SiH3 on Si-terminated tetragonal WSi2(112) in the presence of preadsorbed chlorine (8.0 × 10¹⁴ atoms/cm²), supercell area of 1.24 nm² by rev-vdW-DF2 (remark: the surface itself rearranges; the layer has a lower arrangement that the search missed; may include a further rebuilding of the surface) -> shortest bond from adsorbate Si to surface Si 2.52 Å, shortest bond from adsorbate Si to surface W 2.59 Å, shortest bond from adsorbate H to surface Si 1.75 Å, longest Si-H bond length within the adsorbate 1.64 Å